{"compound": "CoSc2IrO8", "space_group": "Cmmm", "method": "r²SCAN+U", "magnetic moment [μB/atom]": 0.17}
{"compound": "C4H14Br2N2NiO6", "space_group": "P21/c, monoclinic", "method": "r²SCAN+U+rVV10", "depth of the opposite-spin VBM below the overall VBM [eV]": 0.24, "energy separation between the spin-up and spin-down conduction band minima [eV]": 0.35}
{"compound": "Mo3MnB4", "space_group": "Pmm2, orthorhombic", "method": "r2SCAN meta-GGA", "remark": "metallic, and in good metals electrons carry most of the heat", "B/G": 1.44, "longitudinal wave speed cL [km/s]": 8.32, "transverse wave speed cT [km/s]": 5.00, "average speed of sound [km/s]": 5.53, "T_Debye [K]": 766, "minimum lattice thermal conductivity [W/(m·K)]": 2.2}
{"compound": "TiRh4Al3", "space_group": "P4/mmm", "method": "r2SCAN meta-GGA", "mean net atomic charge of Ti from Bader analysis [e]": 1.53, "mean net atomic charge of Rh from Bader analysis [e]": -1.87, "mean net atomic charge of Al from Bader analysis [e]": 1.99}
{"compound": "Ba2AgZn3", "space_group": "Cm, monoclinic", "method": "r2SCAN meta-GGA", "elastic constant C44 [GPa]": 9.9, "elastic constant C55 [GPa]": 12.1, "elastic constant C66 [GPa]": 8.6, "elastic constant C15 [GPa]": -3.6, "elastic constant C25 [GPa]": 2.6, "elastic constant C35 [GPa]": -3.4}
{"compound": "NaZn(BH4)3", "space_group": "P21/c, monoclinic", "method": "r2SCAN meta-GGA", "formation energy per atom [eV per atom]": -0.18}
{"compound": "Tl3Pb2NbS6", "space_group": "C2/m, monoclinic", "method": "r²SCAN + SOC", "spin splitting of the valence band [meV]": 0.00, "coefficient α of the SOC-induced valence-band spin splitting [eV Å]": 0.00, "spin splitting of the conduction band [meV]": 0.00, "spin-splitting parameter α of the conduction band [eV Å]": 0.00}
{"compound": "In3Ga4", "space_group": "I4/mmm", "method": "r2SCAN meta-GGA", "shortest Ga–Ga distance [angstrom]": 2.83, "first-neighbor distance r(In–Ga) [angstrom]": 3.12}
{"compound": "Na2Ba3PaS6", "space_group": "C2/m, monoclinic", "method": "r²SCAN+rVV10", "first-neighbor distance r(Pa–S) [angstrom]": 2.78, "first-neighbor distance r(Na–S) [angstrom]": 2.99, "first-neighbor distance r(Ba–S) [angstrom]": 3.08}
{"compound": "K3Na2TlF6", "space_group": "C2/m, monoclinic", "method": "r2SCAN meta-GGA", "number of electrons in occupied 2p states per F atom": 5.8, "centroid of the occupied F 2p PDOS (E_VBM = 0) [eV]": -2.48}
{"compound": "Rb3InBi2", "space_group": "Ibam, orthorhombic", "method": "r²SCAN+rVV10", "computed Eg [eV]": 0.41}
{"compound": "In2GaF8", "space_group": "C2/m", "method": "r2SCAN meta-GGA", "mean net atomic charge of In from Bader analysis [e]": 2.00, "mean net atomic charge of Ga from Bader analysis [e]": 2.19, "mean net atomic charge of F from Bader analysis [e]": -0.77}